Calculated properties

rhombohedral LiPbBr<sub>3</sub> [R3c, No. 161] (gap: HSE06, wavelength: 589, thickness: 500) was studied in PBE with spin-orbit coupling, by independent particles and with the shift to HSE06's gap, where its ε<sub>∞</sub> (IPA+SOC) equals 4.83.